Simulation summary

At the the study of doping limits (r2SCAN+rVV10, against HSE06's band edges) level, TaNCl2 (P63/m) shows an n-type doping limit below the conduction band minimum of -0.03 eV.

According to the study of doping limits (r2SCAN+rVV10, against HSE06's band edges), HfGa2TeSe3 (P3m1) has an n-type doping limit below the conduction band minimum of -1.12 eV.

At the the study of doping limits (r2SCAN, against HSE06's band edges) level, Cs8NaLi3Ge12As4 (R3) shows an n-type doping limit below the conduction band minimum of 0.70 eV.

At the the study of doping limits (r2SCAN+rVV10, against HSE06's band edges) level, NbCu2KSe4 (Ama2) shows an n-type doping limit below the conduction band minimum of 0.48 eV, a p-type pinning level E_pin − E_VBM of -0.20 eV and a lower of the n-type and p-type doping limits of -0.20 eV.

According to the study of doping limits (r2SCAN, against HSE06's band edges), BaSr2In6O12 (P-6) has an n-type doping limit below the conduction band minimum of 1.00 eV and a p-type pinning level E_pin − E_VBM of 1.58 eV.

According to the study of doping limits (r2SCAN, against HSE06's band edges), SnGa4S7 (Pc) has an n-type doping limit below the conduction band minimum of 0.81 eV, a p-type pinning level E_pin − E_VBM of 0.56 eV and a larger of the doping-limit offsets EC − E_lim(n) and E_lim(p) − EV of 0.81 eV.

According to the study of doping limits (r2SCAN+rVV10, against HSE06's band edges), AlGaSbAs (R3m) has an n-type doping limit below the conduction band minimum of -1.04 eV, a p-type pinning level E_pin − E_VBM of -0.71 eV and a lower of the n-type and p-type doping limits of -1.04 eV.

At the the study of doping limits (r2SCAN+rVV10, against HSE06's band edges) level, Sr3SnO (P63/mmc) shows an n-type doping limit below the conduction band minimum of -0.27 eV and a p-type pinning level E_pin − E_VBM of -1.06 eV.

According to the study of doping limits (r2SCAN+rVV10, against HSE06's band edges), gamma-In2Se3 (P61) has an n-type doping limit below the conduction band minimum of -0.24 eV and a p-type pinning level E_pin − E_VBM of 0.51 eV.

At the the study of doping limits (r2SCAN+rVV10, against HSE06's band edges) level, HfZrI8 (P2) shows an n-type doping limit below the conduction band minimum of -0.63 eV.

According to the study of doping limits (r2SCAN, against HSE06's band edges), GaAg2BSe4 (I-4) has an n-type doping limit below the conduction band minimum of 1.09 eV.

According to the study of doping limits (r2SCAN, against HSE06's band edges), W2BiYN6 (R3) has an n-type doping limit below the conduction band minimum of 0.65 eV.